| Crystal | Case | Method | Remark | Result |
|---|---|---|---|---|
| W in place of one Al atom 2.5 Å below the Al/Sc-terminated Al3Sc(111) surface | - | r²SCAN+rVV10 on rescaled rev-vdW-DF2 geometries | the same calculation in rev-vdW-DF2 missed its lab check on pure metals | reaction energy ΔE for host + W(s) → W-substituted host + Al(s) 1.49 eV; energy of segregation from the corresponding site 4.9 Å deep to this site (negative if favorable) -0.09 eV |
| near-interfacial V_Si center in a Si4O5N2-on-Si(001) stack | 5.0 Å into the Si from interface 2, at a site bonded to 4 Si, Fermi level at the VBM of Si, against Si | HSE06 | one site in one model; the defect moves or rebonds away from this site; not checked against measurements | formation energy, charge state -1 3.28 eV |
| C-doped Mo(100) (one substitutional dopant, site 4.6 Å below the surface) | C relaxes off the site | r²SCAN+rVV10 on rescaled rev-vdW-DF2 geometries | the same calculation in rev-vdW-DF2 missed its lab check on pure metals | ΔE for host + CH4(g) → host with C in place of one Mo + 2 H2(g) + Mo(s) 4.17 eV |
| surface reaction CH2CHC(ads) + O(ads) → CHCHC(ads) + OH(ads) on Ir(211) | - | harmonic transition-state theory on rev-vdW-DF2 | this method missed its lab check on barriers | lg(kf/s⁻¹) at 200 °C, site-normalised, unit coverages -2.0; lg(kf/s⁻¹) at 300 °C, site-normalised, unit coverages 0.7; lg(kf/s⁻¹) at 400 °C, site-normalised, unit coverages 2.7; log10 of the reverse rate constant in s⁻¹ at 300 °C, per site at unit coverages -2.2 |